DFT results

Compound & Space group & Case & Functional & Remark & Result \\
\hline
reaction Al(CH3CH(CH2)CH3)2(hfac)* → Al(CH3CH(CH2)CH3)(hfac)* + CH3CH(CH2)CH3* on Al-terminated θ-CuAl2(001) & - & hfac: hexafluoroacetylacetonate & rev-vdW-DF2 & this method puts whole depositions too far uphill & reaction energy (each species adsorbed separately) -0.39 eV \\
clean (111) surface of copper & - & full inhibitor layer of 1,2,4-triazole (bound by triazole → C2H2N3* + ½ H2), grafting density 5.4 molecules/nm², 1.48 nm² simulation cell & r²SCAN+rVV10 & this method missed its lab check on layers' densities and losses & mean reaction energy per molecule -0.93 eV; reaction energy of putting back the most weakly held molecule -0.59 eV \\
a-InGaZnO (In:Ga:Zn = 3:2:1) & - & O atom (bonded to 2 In and 1 Ga; 2.47 Å from the defect) at an O vacancy (charge +2; the missing O was bonded to 3 In and 1 Ga; nearest metals In at 2.1 Å, In at 2.5 Å, In at 2.5 Å, Ga at 2.8 Å and Ga at 3.7 Å) & r2SCAN meta-GGA & not checked against measurements; a learned potential made the glass; without the cell's charged background, about 0.2 eV higher per unit of positive charge; with the core hole its sign may differ & initial-state O 1s binding-energy shift (relative to its element's mean in the defect-free film) 0.41 eV; initial-state O 1s binding-energy shift (relative to the same atom without the defect) 0.28 eV \\
6-cation-layer rutile (P42/mnm) TiO2(100) slab in vacuum & - & 2×2 cell, with 3 × (O replaced by 2 F) on each face per 54 Å² cell & one-shot HSE06 on r²SCAN+rVV10 orbitals and geometries & not checked against measurements; one-shot gaps come out too wide in this compound; the k-mesh can miss a band edge & electron affinity (mean of both faces) 5.19 eV; calculated band gap (counting any surface states) 4.19 eV \\
gaseous ZrCl2(OH)⁻ & - & anion of: dichloro(hydroxo)zirconium & ωB97M-V//ωB97X-D3(BJ) & - & ground-state spin multiplicity 1 \\
third transition state in the aqueous cleavage of the Si-O bond of Si(OH)2F-OSi(OH)3 (a cluster model of SiO2) by HF with HCl & - & 3 further explicit waters, etchant at 1 mol/L, its parts already together, associative path; at this point: Si-O breaks & B3LYP-D4/C-PCM & - & Si-O distance (bond to the leaving group) 2.150 Å; magnitude of the imaginary frequency 87 cm-1 \\
an isolated pair of neutral Si and Br atoms & - & lowest electronic state found, relative to the separate atoms & scalar-relativistic ωB97M-V & not checked against measurements & interaction energy (0.2 Å apart) 9270.8 eV; interaction energy (0.25 Å apart) 5776.3 eV; interaction energy (0.3 Å apart) 3752.4 eV; interaction energy (0.35 Å apart) 2550.9 eV; interaction energy (0.4 Å apart) 1812.2 eV; interaction energy (0.45 Å apart) 1336.6 eV \\
amorphous SiO2 with 4.1 OH per nm² & - & full inhibitor layer of CF3C2H4SH (bound by CF3C2H4SH + OH* → C3H4SF3* + H2O), 1.45 nm² cell, 3.4 molecules per nm² & r²SCAN+rVV10 & one patch of a glass that a learned potential made; the full layer is unfavourable at 200 °C and 100 Pa; the slab has a lower form; this layer may not form & diameter of the widest opening once the most weakly held molecule is removed 3.1 Å; fraction of the surface covered by the molecules' van der Waals spheres 0.90; diameter of the widest opening 1.9 Å; mean height of the molecules' top atoms above the surface 3.6 Å \\
S(OH)2(g) dissociating to S(OH)(g) and OH(g) & - & - & ωB97M-V//ωB97X-D3(BJ) & not checked against measurements & bond dissociation energy at 0 K 3.17 eV \\
NH2/NH-terminated β-Si3N4(0001) (6.0 and 6.0 nm⁻², respectively) & - & etch step (*N)2(*NH)SiF + COF2(g) → (*N)2SiF2 + *NH(COF) (COF2 breaking the Si-N back bond (to *NH)), in-plane supercell area: 1.50 nm2 & rev-vdW-DF2//r²SCAN+rVV10 & r2SCAN+rVV10 missed its lab check on barriers & activation barrier (from the adsorbed state) 2.47 eV; transition-state energy (relative to the separated reactants) 2.18 eV; reverse barrier 0.49 eV; overall barrier (largest rise from any state to a later one) 2.47 eV \\
amorphous InGaZnO4 generated with a cooling rate of 3 K/ps & - & O atom (bonded to 3 In and 1 Ga; 2.95 Å from the defect) at an O vacancy holding one H (charge -1; as H on metal; the missing O was bonded to 2 Ga and 2 Zn; nearest metals Zn at 1.3 Å, Zn at 1.6 Å, Ga at 2.3 Å, In at 2.8 Å and Ga at 3.2 Å) & r2SCAN meta-GGA & such values missed their lab check; a learned potential made the glass; it may ionize in a larger cell; metals trap two of the electrons, and in HSE06 such forms are almost never as stable as charge +1 & quadrupole coupling C_Q of ¹⁷O -2.54 MHz; field-gradient asymmetry η 0.77 \\
PtAl2 & Fm-3m & fluorite-type structure, in shear on (001) along [100], other stresses relaxed & r2SCAN meta-GGA & past the first instability in r2SCAN & distance between the Al-Al neighbours that the load stretches most (at 9.6% shear strain) 3.227 Å; distance between the Al-Al neighbours that the load stretches most (at 10.5% shear strain) 3.269 Å; distance between the Al-Al neighbours that the load stretches most (at 14% shear strain) 3.481 Å \\
niobium(III) nitride & P-6m2, No. 187 & Cu_N, Δμi ≤ 0 and vacancy E_f ≥ 0 as the only bounds on the rich limits, no limits from other compounds & PBEsol on r²SCAN geometries & not checked against measurements & solution energy (Nb-rich, Cu from bulk Cu) 5.50 eV; solution energy (N-rich, Cu from bulk Cu) 8.16 eV \\
L12 ScPt3 & - & r2SCAN-relaxed structure & r2SCAN meta-GGA & - & mean Fermi velocity 5.11 ×10⁵ m/s \\
antipolar orthorhombic (Pbca) HfO2 with La on 3.12% of the cation sites, Gd on 3.12% of the cation sites and compensating vacancies on 1.56% of the O sites & - & stress-free, one quasi-random Hf30LaGdO63 cell & r²SCAN+rVV10 & - & effective coordination number of La 6.3; mean bond length of La 2.399 Å; effective coordination number of Hf 6.7; mean bond length of Hf 2.132 Å; effective coordination number of Gd 6.8; mean bond length of Gd 2.290 Å \\
elemental silicon & Fd-3m, No. 227 & In_Si at the 90° Shockley partial, Burgers vector 1/6⟨112⟩, line along ⟨110⟩, glide plane (111), core structure: glide set, with the single-period reconstruction, one defect per 15.4 Å of line & r2SCAN meta-GGA & not checked against measurements & transition level above the bulk valence band (0/-1, in the bulk) 0.07 eV \\
surface-bound CH3NCH2 on aluminum-terminated RuAl(100) & - & - & rev-vdW-DF2 & - & zero-point energy change on adsorption 0.02 eV; net Bader charge on the adsorbate -1.60 e; work function change on adsorption (one adsorbate per 1.07 nm²) 0.09 eV; highest harmonic wavenumber of the adsorbate 2946 cm-1 \\
formation of Ta(CH3)3Cl and SiH3Cl from Ta(CH3)3Cl2 and SiH3 via gas-phase abstraction & - & - & PBE0-D3(BJ)//ωB97X-D3(BJ) & the same calculation in ωB97M-V missed its lab check on transition metals' reaction enthalpies; strong spin-orbit coupling is left out & reaction enthalpy at 298 K -26.9 kJ/mol \\
a Si dangling bond (backed by three Si) near the interface of HfO2/SiO2 on Si(001) & - & 0.6 Å into the Si from interface 4, the lower (001) face of Si against SiO2, total charge 0, reaction: Si-H → H in one of that atom's back bonds & RPBE + transition-state theory with a kT/h prefactor & one path at one site in one model; the same calculation in HSE06 missed its lab check & log10 of the zero-point-corrected forward rate per second (at 125 °C) -3.3; log10 of the zero-point-corrected forward rate per second (at 400 °C) 3.5; log10 of the zero-point-corrected reverse rate per second (at 125 °C) 10.8; log10 of the zero-point-corrected reverse rate per second (at 400 °C) 11.9 \\
P21/c ZrO2 with 6.25% of the cations replaced by Ga, charge-balanced by O vacancies at 1.56% site concentration & - & Zr30Ga2O63 SQS supercell, one configuration, matched to the polar phase's (001) plane at -1% biaxial strain, own lowest-energy orientation & DFT-LDA & not checked against measurements & mean static permittivity (at fixed strain) 19.1; static permittivity normal to the film (at fixed strain, with its long axis along the film's normal and its twofold axis in the film's plane) 16.4; mean optical permittivity 5.25; lowest principal static permittivity (at fixed strain) 16.0; middle principal static permittivity (at fixed strain) 20.2; highest principal static permittivity (at fixed strain) 21.1 \\
organosilicate glass (SiCOH) with one methyl group to three Si (modelled as Si30C10O55H30) & - & one CH4 molecule, at one cell's bottleneck, centred 1.16 Å from the nearest atom of the undisturbed glass, closest contact H to H 2.15 Å, at the transition state & r²SCAN+rVV10 & the glass is a bond-switching model & harmonic wavenumber of the guest with the glass held still (7th highest mode) 1340 cm-1; harmonic wavenumber of the guest with the glass held still (8th highest mode) 1330 cm-1; harmonic wavenumber of the guest with the glass held still (9th highest mode) 1320 cm-1; harmonic wavenumber of the guest with the glass held still (10th highest mode) 370 cm-1; harmonic wavenumber of the guest with the glass held still (11th highest mode) 290 cm-1; harmonic wavenumber of the guest with the glass held still (12th highest mode) 250 cm-1 \\
zinc-blende SiGe & F-43m & interstitial Br, an ordered alloy, in the lowest form on its migration path & HSE06 hybrid DFT & a rival form or path lies close; not checked against measurements & relaxation volume (charge -1, Fermi level at the valence band top) 23.5 Å³; relaxation volume (charge -1, Fermi level at the conduction band bottom) 26.3 Å³ \\
surface reaction Ru(C2H5)(ads) + H(ads) → Ru(ads) + C2H6(ads) on Ru(10-15) & - & - & RPBE//rev-vdW-DF2 & - & activation barrier from the separately adsorbed reactants 1.05 eV \\
isolated neutral Ge–Tc atom pair & - & lowest electronic state found, positive when Tc carries the partial positive charge & scalar-relativistic r²SCAN & - & dipole moment (0.7 Å apart) 0.09 D; dipole moment (0.8 Å apart) 0.02 D; dipole moment (0.9 Å apart) -0.24 D; dipole moment (1 Å apart) -0.43 D; dipole moment (1.1 Å apart) -0.14 D; dipole moment (1.2 Å apart) 1.08 D \\
rutile germanium(IV) oxide & P42/mnm, No. 136 & N_O, charge 0, spin 1/2, about C2v symmetry, nucleus: Ge with 6 O at 1.88 to 1.91 Å, 4.35 Å from the atom with the most spin & DD-PBE0 on HSE06 geometries & the isotropic part lacks core polarization & isotropic ⁷³Ge hyperfine coupling a 1.19 MHz; axial ⁷³Ge hyperfine coupling b (A∥ = a + 2b) 0.03 MHz \\
Y5Ge4 & Cmce & r2SCAN structure, axes b < c < a & LAK & - & ballistic conductance per area (across the (001) plane) 0.263 ×10¹⁵ S/m²; ballistic conductance per area (across the (100) plane) 0.0605 ×10¹⁵ S/m²; ballistic conductance per area (across the (010) plane) 0.261 ×10¹⁵ S/m²; ballistic conductance per area (across the (110) plane) 0.232 ×10¹⁵ S/m²; ballistic conductance per area (across the (101) plane) 0.237 ×10¹⁵ S/m²; ballistic conductance per area (across the (011) plane) 0.270 ×10¹⁵ S/m² \\
TiN(001)/a-SiO2/TiN(001) (+1.7 O/nm²) & - & interstitial O (2.0 Å into the amorphous SiO2 from the electrode's outer plane; nearest its centre are O at 0.0 Å, Si at 1.7 Å and Ti at 1.8 Å) in a stack & PBEsol on r²SCAN geometries & atoms' shifts narrowly missed their lab check; one small model of the interface & initial-state Si 2p binding-energy shift caused by the defect (one atom 1.7 Å from the defect's centre) -0.03 eV; initial-state Ti 2p binding-energy shift caused by the defect (one atom 1.8 Å from the defect's centre) 0.34 eV; initial-state N 1s binding-energy shift caused by the defect (one atom 2.5 Å from the defect's centre) -0.19 eV; initial-state O 1s binding-energy shift caused by the defect (one atom 2.6 Å from the defect's centre, the 3rd highest in value of 3 sorts there) -1.30 eV; initial-state O 1s binding-energy shift caused by the defect (one atom 2.6 Å from the defect's centre, the 2nd highest in value of 3 sorts there) -0.90 eV; initial-state O 1s binding-energy shift caused by the defect (one atom 2.6 Å from the defect's centre, the highest in value of 3 sorts there) 0.23 eV \\
clean (110) surface of molybdenum & - & reaction MoO2Cl2 → MoO2Cl* + Cl* at a full inhibitor layer of butanal (bound by butanal → C4H7O* + ½ H2; 5.9 per nm²), 1.54 nm² periodic slab model & r²SCAN+rVV10 & not checked against measurements; the inhibitors move aside, over an unknown barrier & reaction energy (from the separated reactants to the adsorbed products) 0.49 eV \\
aluminium nitride & - & N_Al, overall spin moment 1 μB when the defect charge is -1, 2 μB when it is -2 & DD-r²SCAN & from an extrapolated curve; such values missed their lab check & relaxation energy (charge -2, from the geometry of charge -1) 4.12 eV \\
L12 Ni3Ge & Pm-3m & r2SCAN structure & LAK & - & mean Fermi velocity 1.93 ×10⁵ m/s \\
Al1 Zr1 & Cmcm, No. 63 & Zr_Al-V_Al pair & r2SCAN meta-GGA & not checked against measurements; a lower path may exist; uses lower magnetic states in which it wasn't relaxed & migration volume (along b) 2.7 Å³; Vineyard attempt frequency (along b) 6.0 THz; magnitude of the saddle's imaginary frequency (along b) 1.4 THz \\
gas-phase dissociative ionization e⁻ + Ir(allyl)(CO)3 → Ir(CO)3⁺ + allyl + 2 e⁻ & - & - & r²SCAN-D4//ωB97X-D3(BJ) & not checked against measurements & thermochemical threshold energy at 0 K 10.58 eV \\